First-principles data

According to DFT (LDA), CoCrS2Br2 [Pmm2] has a highest spin moment of any atom of 2.744 μB.

At the DFT-PBEsol level, rhombohedral BiFeO3 shows a highest spin moment of any atom of 3.610 μB. Experimentally, it has an ordered moment of 3.8 μB (for Fe, approximate).

According to r²SCAN+rVV10, a nanosheet of VCl3 [R-3] (thickness 1 layer) has a highest spin moment of any atom of 1.849 μB.

At the DFT (LDA) level, K2MgMnF6(110) surface [C2/m] (6.2 Å thick film) shows a highest spin moment of any atom of 4.838 μB.

According to DFT (LDA), FeOCl [P2/c] has a highest spin moment of any atom of 3.777 μB.

According to DFT-r2SCAN, AgCrZrSe4 [P2/m] has a highest spin moment of any atom of 2.903 μB.

According to PBEsol+U, H4MnO2Cl2 [C2/m] (remark: not the ground state) has a highest spin moment of any atom of 4.613 μB.

At the DFT (LDA) level, the neutral Si vacancy (V(Si)) (site 1 of 2) in kyanite (Al2SiO5) (32 atoms/cell) (remark: doubtful: differences from other cells or methods may come from unequal k-meshes, smearings or other settings) shows a highest spin moment of any atom of 0.520 μB.